First-principles data

With LAK on r2SCAN geometries, we obtain for an O atom (neighbours Zn at 1.96 Å (which has 4 O), Zn at 2.02 Å (4 O), In at 2.12 Å (3 O), Zn at 2.13 Å (4 O); 3.42 Å from the defect) at an O vacancy (charge +1; the missing O was bonded to 1 In, 1 Ga and 1 Zn; nearest metals In at 1.8 Å, Zn at 2.0 Å, Ga at 2.8 Å, In at 3.6 Å and Zn at 4.0 Å) in low-density a-InGaZnO4 model with ρ = 4.75 g·cm⁻³ (remark: a learned potential made the glass; this form is never the stable one in HSE06) a net s spin on the atom (in its PAW sphere) of 0.007 electrons and a net p spin on the atom (in its PAW sphere) of 0.099 electrons.